## orthorhombic CdScCeH7 in Immm, orthorhombic
r2SCAN+rVV10 results
ρ: 4.93 g/cm^3
energy above the convex hull of competing phases: 128 meV atom⁻¹
cohesive energy per atom: 3.01 eV atom⁻¹

## orthorhombic BeLiPO2F4 in Fdd2, orthorhombic
r2SCAN0 results
magnetic moment per atom: 0.00 μ_B/atom

## TiRu2P3 in Pmn21, no spin
r2SCAN+rVV10 results
volume per atom: 14.2 Å³/atom

## tetragonal Y2Ge in I4/mmm, tetragonal
r2SCAN meta-GGA results
volume per atom: 25.7 Å³/atom